Calculated properties

At the DFT (PBEsol) level, H at the coincidence interface of Rh(111) with N-terminated TiN(111) (one solute atom per 1.00 nm², matched at 16:13 surface cells, rotated by 13.9°, TiN strained by -0.4% and -0.4%) (remark: not checked against measurements; an idealized interface, with no sites tried inside the TiN) shows a segregation energy from an interstitial site in bulk Rh (negative if bound) (most stable site) of -0.02 eV. According to r2SCAN meta-GGA, H at the Σ5 (001) twist grain boundary in fcc Rh (most stable interstitial site, one solute atom per 0.72 nm²) (remark: this method missed its lab check) has a segregation energy from an interstitial site in bulk Rh (negative if bound) of -0.28 eV. According to RPBE, boron at the coincidence-lattice interface of rhodium (111) with the tantalum-terminated (0001) face of WC-type TaN (A = 1.00 nm² per solute, coincidence lattice of 16:13 surface meshes, azimuthal rotation 13.9°, TaN strained by 1.5% and 1.5%) (remark: not checked against measurements; an idealized interface, with no sites tried inside the TaN) has a segregation energy from an interstitial site in bulk Rh (negative if bound) (most stable site) of -0.28 eV.